Simulation summary

R-stacked bilayer WS₂ sliding from the AbA BcB to the AbA CaC configuration, +2% in-plane biaxial strain, sites labeled bottom to top, uppercase for anions and lowercase for cations | optB86b-vdW (remark: the same calculation in r2SCAN+rVV10 missed its lab check; sensitive to the choice of valence shells) | shear soliton width (Frenkel-Kontorova model): 4.00 nm
bilayer SnSe₂ in antiparallel alignment as it slides from the AbC AcB to the AbC BaC configuration, 8 GPa out-of-plane compression, bottom-to-top site notation, anions capitalized | rev-vdW-DF2 (remark: the same calculation in r2SCAN+rVV10 missed its lab check; sensitive to the choice of valence shells) | shear soliton width (Frenkel-Kontorova model): 1.53 nm